monoclinic ordered Ge3Sn0.5Si1.5C3 (space group No. 6), +1% (001) biaxial strain by r2SCAN0 => calculated E_g 1.6 eV